Computed values

DFT-r2SCAN run on Cd3ZnSn2O8 (space group Imm2, orthorhombic), aluminum substitutional on tin (AlSn), site fraction 1/4 (remark: doubtful) finished: net spin moment of the cell = 1 μB, largest spin moment on one atom = 0.206 μB
optB88-vdW run on In2PAs (space group Pmn2_1, orthorhombic), germanium substitutional on indium (GeIn) (next to 4 As), site fraction 1/16 (remark: doubtful) finished: net spin moment of the cell = 0.000 μB, largest spin moment on one atom = 0.000 μB
DFT (LDA) run on MgHfNi2Bi2 (space group Fdd2), neutral Hf interstitial, 24-atom cell (remark: doubtful) finished: net spin moment of the cell = 0.001 μB, largest spin moment on one atom = 0.000 μB
DFT-PBEsol run on B3N2P (space group C222, orthorhombic), neutral phosphorus monovacancy (VP), 72-atom supercell finished: net spin moment of the cell = 1 μB, largest spin moment on one atom = 0.102 μB
DFT-r2SCAN run on ZnMn3O7 (space group R-3), Ag substituting for Zn, 1 in 4 (remark: not the ground state) finished: net spin moment of the cell = 35 μB, largest spin moment on one atom = 2.642 μB
DFT-HSE06 run on Cr3Mn3Te8 (space group R-3m, rhombohedral), selenium substitutional on tellurium (SeTe) (next to 3 Cr and 1 Mn), site fraction 1/16 finished: net spin moment of the cell = 46 μB, largest spin moment on one atom = 4.533 μB
DFT-PBEsol run on InGaSTe (space group Pm, monoclinic), bismuth substitutional on tellurium (BiTe) (4-fold site), site fraction 1/8 (remark: doubtful: the moment doesn't fit the electron count, so bands are partly filled on this k-mesh) finished: net spin moment of the cell = 0.545 μB, largest spin moment on one atom = 0.055 μB
rev-vdW-DF2 run on Sn3O4 (space group P2_1/c, monoclinic), gallium substitutional on tin (GaSn) (3-fold site), site fraction 1/12 finished: net spin moment of the cell = 0.999 μB
DFT (LDA) run on SrB2PtO6 (space group R-3), Ge substituting for B, 25% Ge finished: net spin moment of the cell = 0.976 μB, largest spin moment on one atom = 0.201 μB
revPBE0 run on Hg3ZnSeTe3 (space group R3m), Sb substituting for Te (next to 4 Hg), 1 in 12 (remark: doubtful) finished: net spin moment of the cell = 0.001 μB, largest spin moment on one atom = 0.001 μB
DFT-PBEsol run on tetragonal Mg2CoH5, iron substitutional on cobalt (FeCo), site fraction 1/8 (remark: doubtful: the moment doesn't fit the electron count, so bands are partly filled on this k-mesh) finished: net spin moment of the cell = 0.574 μB, largest spin moment on one atom = 0.199 μB
rVV10 run on MnSb2S4 (space group P-1, triclinic), bromine substitutional on sulfur (BrS) (site 2 of 4), site fraction 1/16 (remark: not the ground state; doubtful: the moment doesn't fit the electron count, so bands are partly filled on this k-mesh) finished: net spin moment of the cell = 19.55 μB, largest spin moment on one atom = 4.260 μB
r2SCAN+rVV10 run on CaMn2As2 (space group P-3m1, trigonal), silicon substitutional on arsenic (SiAs), site fraction 1/12 (remark: doubtful) finished: net spin moment of the cell = 0.440 μB, largest spin moment on one atom = 4.150 μB
DD-r2SCANH run on NiAs-type BaO (space group P63/mmc), W substituting for Ba, 1 in 18 (remark: doubtful) finished: net spin moment of the cell = 4 μB
GAM run on TiBiSe2 (space group P-6m2, hexagonal), neutral bismuth monovacancy (VBi), 36-atom supercell (remark: doubtful) finished: net spin moment of the cell = 6.95 μB
AM05 run on K2LaO6I (space group Fm-3m), N substituting for O, 4.17% N finished: net spin moment of the cell = 1 μB, largest spin moment on one atom = 0.482 μB
DFT-PBEsol run on zircon-type ScVO4 (space group I41/amd), Sn substituting for Sc, 1 in 6 finished: net spin moment of the cell = 0.997 μB, largest spin moment on one atom = 0.163 μB
DFT-HSE06 run on Cu6MnO8 (space group I4/mmm), Bi substituting for Cu, 1 in 12 (remark: doubtful) finished: net spin moment of the cell = 4.009 μB, largest spin moment on one atom = 3.892 μB
DFT-PBEsol run on InGaP2 (space group R-3m, rhombohedral), neutral indium monovacancy (VIn), 32-atom supercell (remark: doubtful: the moment doesn't fit the electron count, so bands are partly filled on this k-mesh) finished: net spin moment of the cell = 0.555 μB, largest spin moment on one atom = 0.058 μB
DFT-r2SCAN run on FeIr3 (space group P4/mmm, tetragonal), palladium substitutional on iron (PdFe), site fraction 1/8 (remark: doubtful) finished: net spin moment of the cell = 4.196 μB
MS-PBEl run on Mg2Zn5O7 (space group Imm2, orthorhombic), neutral zinc monovacancy (VZn) (site 1 of 3), 28-atom supercell finished: net spin moment of the cell = 2 μB, largest spin moment on one atom = 0.351 μB
DFT (LDA) run on tetragonal scheelite BiVO4 (space group I4_1/a, tetragonal), silver substitutional on vanadium (Ag_{V}), site fraction 1/4 finished: net spin moment of the cell = 0.000 μB, largest spin moment on one atom = 0.000 μB
DFT-r2SCAN run on TeO3 (space group R-3c), Si substituting for Te, 1 in 8 finished: net spin moment of the cell = 2 μB, largest spin moment on one atom = 0.278 μB
rev-vdW-DF2 run on L12 FePd3 (space group Pm-3m, cubic), tantalum substitutional on palladium (TaPd), site fraction 1/24 (remark: doubtful) finished: net spin moment of the cell = 30.42 μB
AM05 run on LiNbTe2 (space group P63/mmc), neutral Nb-on-Te antisite, 32-atom cell (remark: doubtful: the moment doesn't fit the electron count, so bands are partly filled on this k-mesh) finished: net spin moment of the cell = 0.816 μB, largest spin moment on one atom = 0.316 μB
r2SCAN+D3(BJ)-ATM run on Ga3Al4N7 (space group R-3m), Zn substituting for Al (site 2 of 2), 6.25% Zn finished: net spin moment of the cell = 1 μB, largest spin moment on one atom = 0.157 μB
AM05 run on LiVF6 (space group C2/m, monoclinic), oxygen substitutional on fluorine (O_{F}) (site 2 of 2), with 4.17% oxygen finished: net spin moment of the cell = 1 μB, largest spin moment on one atom = 0.868 μB
r2SCAN+rVV10 run on Ag2ZnSnS4 (space group I-42m, tetragonal), vanadium substitutional on tin, site fraction 1/4 finished: net spin moment of the cell = 1 μB, largest spin moment on one atom = 1.072 μB
DFT-PBEsol run on GaAl3N3P (space group Cm, monoclinic), neutral gallium monovacancy (VGa) (next to 4 N), 32-atom supercell (remark: doubtful: the moment doesn't fit the electron count, so bands are partly filled on this k-mesh) finished: net spin moment of the cell = 1.5 μB, largest spin moment on one atom = 0.376 μB
r2SCAN+D3(BJ) run on 2H-WS2 (space group P63/mmc), La substituting for W, 1 in 8 (remark: doubtful: the moment doesn't fit the electron count, so bands are partly filled on this k-mesh) finished: net spin moment of the cell = 2.875 μB, largest spin moment on one atom = 0.427 μB
DFT-r2SCAN run on chalcopyrite-type CuPN2, platinum substitutional on phosphorus (PtP), with 6.25% platinum finished: net spin moment of the cell = 1 μB, largest spin moment on one atom = 0.267 μB
r2SCAN+D3(BJ)-ATM run on Ba3VO5 (space group I4/mcm, tetragonal), neutral barium interstitial (Ba_{i}), 36-atom supercell finished: net spin moment of the cell = 6 μB, largest spin moment on one atom = 1.331 μB